First-principles data

Formula & Symmetry & Case & Method & Remark & Result \\
\hline
pristine NiSi(010) in the Pnma setting with b as the smallest lattice parameter & - & surface Si atom (bonded to 4 Ni and Si, and to O of the adsorbate; 0.1 Å above the adsorbate-free surface's top heavy atom) beside intact adsorbed O2, coverage 0.89 × 10¹⁴ cm⁻² & r²SCAN on r²SCAN+rVV10 geometries & the thin slab distorts; the surface is metastable, as it has a lower form; at best metastable, as a reacted form is lower & atoms-in-molecules (AIM) charge on Si in the ground state 1.07 e; final-state Bader charge of Si, including the core-hole charge 0.38 e \\
amorphous Si3N4 (NH2: 4.3 nm⁻², NH: 4.3 nm⁻²) & - & surface Si atom (bonded to 3 N, and to N of the adsorbate; 1.3 Å below the adsorbate-free surface's top heavy atom) beside intact adsorbed ZrCp(NMe2)3, coverage 0.86 × 10¹⁴ cm⁻² & r²SCAN on r²SCAN+rVV10 geometries & one small patch, and a learned potential made the glass; the surface is metastable, as it has a lower form; partly dissociated, with a bond stretched by over 18%; a bond of the surface opens & atoms-in-molecules (AIM) charge on Si in the ground state 3.06 e; final-state Bader charge of Si, including the core-hole charge 2.95 e \\
Si(100)-(2×1), with one H on each dimer atom & - & surface Si atom (bonded to H and 2 Si, and to Ga of the adsorbate; 0.1 Å above the adsorbate-free surface's top heavy atom) beside reacted GaCl3 (inserted into a surface Si-Si bond), coverage 0.85 per nm² & r²SCAN on r²SCAN+rVV10 geometries & other products may be lower & atoms-in-molecules (AIM) charge on Si in the ground state 0.51 e; final-state Bader charge of Si, including the core-hole charge -0.56 e \\
Ru(0001), with a quarter layer of O in hcp hollows (2×2) & - & Si atom (bonded to 4 C) of intact adsorbed SiMe4, coverage 0.99 per nm² & r²SCAN on r²SCAN+rVV10 geometries & the hole is probably overscreened in this small cell & final-state Bader charge of Si, including the core-hole charge 1.83 e; ΔN_Bader of the adsorbate (core-hole state minus ground state, overestimates charge transfer) 0.26 \\
dried a-SiO2 with strained, exposed Si atoms and 1.4 free OH groups per nm² & - & surface Si atom (bonded to 3 O, and to F of the adsorbate; 1.5 Å below the adsorbate-free surface's top heavy atom) beside reacted BF3 (split into BF2 (on O) and F (on Si)), coverage 0.69 × 10¹⁴ cm⁻² & r²SCAN on r²SCAN+rVV10 geometries & one small patch, and a learned potential made the glass; the surface is metastable, as it has a lower form; other products may be lower & atoms-in-molecules (AIM) charge on Si in the ground state 3.25 e; final-state Bader charge of Si, including the core-hole charge 3.54 e \\
4H-SiC & P63mc & Mg on Si's site, 4H polytype, charge -2, on the Si site with 4 C at 1.88 to 1.89 Å, atom: Si with 4 C at 1.81 to 1.91 Å, 3.1 Å from the defect & DFT-r2SCAN & - & QTAIM atomic charge of Si in the ground state 2.74 e; shift in the QTAIM atomic charge of Si from its value in the defect-free crystal 0.01 e \\
adsorbate-free CoSi2(111) cut to expose an intact Si-Co-Si sandwich layer & - & surface Si atom (bonded to 3 Co and 2 Si, and to Cl and Mo of the adsorbate; 0.1 Å above the adsorbate-free surface's top heavy atom) beside intact adsorbed MoO2Cl2, coverage 0.91 × 10¹⁴ cm⁻² & r²SCAN on r²SCAN+rVV10 geometries & partly dissociated, with a bond stretched by over 18% & atoms-in-molecules (AIM) charge on Si in the ground state 0.85 e; final-state Bader charge of Si, including the core-hole charge 0.00 e \\
clean p(2×2)-reconstructed Si0.5Ge0.5(100) surface with asymmetric dimers & - & Si atom (in C4H12NSi; bonded to 2 C and N, and to Ge of the surface) of reacted SiMe2(NMe2)2 (split into C4H12NSi (on Ge and Si) and C2H6N (on Si)), coverage 0.82 × 10¹⁴ cm⁻² & r²SCAN on r²SCAN+rVV10 geometries & one random arrangement of the alloy; other products may be lower & atoms-in-molecules (AIM) charge on Si in the ground state 2.13 e; final-state Bader charge of Si, including the core-hole charge 1.28 e; ΔN_Bader of the adsorbate (core-hole state minus ground state, overestimates charge transfer) 0.71 \\